[HSE06 (relaxed in HSE06)] interstitial fluorine in amorphous indium gallium zinc oxide (In:Ga:Zn = 1:2:1), EF at the CBM, referenced to ½F2 (remark: a learned potential made the glass; not checked against measurements): standard deviation over sites of the formation energy (charge -1) = 0.25 eV
[HSE06] Cl_i in amorphous Ga2O3, EF at the CBM, referenced to ½Cl2 (remark: a learned potential made the glass; not checked against measurements): standard deviation over sites of the formation energy (charge -1) = 0.36 eV
[DD-PBE0] interstitial O in amorphous In-Zn oxide (In:Zn = 1:3), Fermi level at the conduction band minimum, against ½O2 (remark: a learned potential made the glass; not checked against measurements, and a related check on crystals missed): standard deviation over sites of the formation energy (charge -2) = 0.22 eV
[r²SCAN] V_O in a-In-Si-Zn-O (In:Si:Zn = 3:1:2), EF at the CBM, referenced to ½O2 (remark: a learned potential made the glass; not checked against measurements): standard deviation over sites of the formation energy (charge +2) = 0.61 eV